According to HISS, an O vacancy with Mg in place of Hf beside it near the interface of amorphous HfO2 on amorphous SiO2 (0.3 Å from interface 1 on the amorphous HfO2 side) (remark: one site in one model; shallow levels aren't counted) has a stable charge with the Fermi level at the VBM of amorphous HfO2 of 0.00 e and a stable charge with the Fermi level at the CBM of amorphous HfO2 of -2 e.